DFT results

hybrid DFT (HSE06) run on La6RhZn2 in P-62m, neutral Rh interstitial, 27-atom cell, from the pure elements (remark: doubtful: it includes the strain energy of another functional's geometry) finished: formation enthalpy = -1.53 eV
DFT (PBEsol) run on ordered Hg0.5Zn0.5Se in Pmn21, #31, V_Se^{0} (next to 3 Hg and 1 Zn), 32-atom cell, chemical potentials of the pure elements finished: formation enthalpy = 1.65 eV
hybrid DFT (HSE06) run on Pt5Ag3 in Cmmm, neutral Pt vacancy (site 3 of 3), 32-atom cell, Pt-rich (remark: doubtful: it includes the strain energy of another functional's geometry) finished: formation enthalpy = 1.07 eV
hybrid DFT (HSE06) run on Al7 Cu1 Y2 in P4mm, #99, V_Al^{0} (site 1 of 5), 30-atom cell, chemical potentials of the pure elements (remark: doubtful: it includes the strain energy of another functional's geometry) finished: formation enthalpy = 0.58 eV
hybrid DFT (HSE06) run on Au2 Pt1 Y1 in I-4m2, #119, Pt_Au^{0} (site 1 of 2), 36-atom cell, chemical potentials of the pure elements (remark: doubtful: it includes the strain energy of another functional's geometry) finished: formation enthalpy = -0.79 eV
r2SCAN+rVV10 run on Ti2FeRh5B2 in P4/mbm, neutral Ti vacancy, 40-atom cell, from the pure elements (remark: doubtful: it includes the strain energy of another functional's geometry) finished: formation enthalpy = 2.96 eV
DFT (r2SCAN) run on CrAlF6 in R-3, neutral Al vacancy, 32-atom cell, from the pure elements (remark: doubtful) finished: formation enthalpy = 12.93 eV
hybrid DFT (HSE06) run on Y2RuPt3Ga4 in P-4m2, neutral Ga vacancy (site 1 of 3), 30-atom cell, from the pure elements (remark: doubtful: it includes the strain energy of another functional's geometry) finished: formation enthalpy = 1.66 eV
DFT-LDA run on ZrTi3N2 in Amm2, neutral Ti vacancy (site 2 of 2), 24-atom cell, from the pure elements (remark: doubtful: it includes the strain energy of another functional's geometry) finished: formation enthalpy = 4.50 eV
LAK run on Ge2 Hf1 O8 Zr1 in Pm, #6, H_i^{0}, 24-atom cell, chemical potentials of the pure elements (remark: doubtful: it includes the strain energy of another functional's geometry) finished: formation enthalpy = 1.74 eV
DFT (PBEsol) run on Cd4 Hg2 S5 Te1 in C222, #21, V_S^{0} (site 1 of 3), 24-atom cell, chemical potentials of the pure elements finished: formation enthalpy = 1.78 eV
DFT (r2SCAN) run on ordered Mg0.5Hg0.5S in R-3m, #166, Mg_Hg^{0}, 28-atom cell, chemical potentials of the pure elements finished: formation enthalpy = -1.08 eV
DFT (r2SCAN) run on Ga3 Hf1 Rh4 in P4/mmm, #123, V_Ga^{0} (site 3 of 3), 32-atom cell, chemical potentials of the pure elements finished: formation enthalpy = 1.42 eV
DFT-LDA run on MgCdZnSe3 in P3m1, neutral Mg vacancy, 54-atom cell, from the pure elements (remark: doubtful: it includes the strain energy of another functional's geometry) finished: formation enthalpy = 5.02 eV
hybrid DFT (HSE06) run on Cu2 Ga3 La1 in P6/mmm, #191, V_Cu^{0}, 36-atom cell, chemical potentials of the pure elements (remark: doubtful: it includes the strain energy of another functional's geometry) finished: formation enthalpy = 0.47 eV
PET-OMat-S (machine-learned potential) run on Be1 Se1 Te1 Zn1 in Pmm2, #25, Be_Te^{0}, 32-atom cell, chemical potentials of the pure elements finished: formation enthalpy = 4.14 eV